crystal, case, theory, remark, result
rearranged amorphous SiO2 with OH, "one impact of a neutral 25 eV Ar atom, incident along the normal, on a line that passes 1.06 Å from O 2.2 Å below the top and 1.50 Å from Si 2.4 Å below the top, slab at 0 K", r2SCAN molecular dynamics, "not checked against measurements; a longer run might end differently; one trajectory, not a mean; a learned potential made the glass", residual broken-bond count in the slab 0.00
β-Si3N4(0001) surface with 6.0 OH/nm² and 6.0 NH/nm², "one impact of a neutral 50 eV Ar atom, incident along the normal, on a line that passes 1.51 Å from H 1.1 Å above the top and 0.44 Å from H 0.5 Å above the top, slab at 0 K", r2SCAN molecular dynamics, "not checked against measurements; a longer run might end differently; one trajectory, not a mean", "number of unrestored bonds in the slab between the remaining atoms, after relaxing 2; N_new, new bonds in the slab between remaining atoms after relaxing 2"
"HfO2(-111) (monoclinic, clean surface)", "one impact of a neutral 50 eV Ar atom, incident at 30° from the normal, on a line that passes 1.97 Å from O 1.0 Å below the top and 0.48 Å from Hf 1.5 Å below the top, slab at 0 K", r2SCAN molecular dynamics, "not checked against measurements; one trajectory, not a mean", residual broken-bond count in the slab 0.00
free-standing single-layer graphene, "one impact of a neutral 25 eV Ne atom, incident along the normal, aimed at a point 0.1 Å from the highest C atom, on a line that passes 0.10 Å from C at the top and 1.36 Å from C at the top, slab at 0 K", r2SCAN molecular dynamics, "not checked against measurements; one trajectory, not a mean", residual broken-bond count in the slab 0.00